First-principles data

Formula  Functional  Remark  Energy barrier for passing through the monolayer from its lowest-energy site [eV]
Bi (single atom) / free-standing pristine 1L 1T-ZrS2  rev-vdW-DF2 on r2SCAN+rVV10 geometries  not checked against measurements; may not be converged  3.00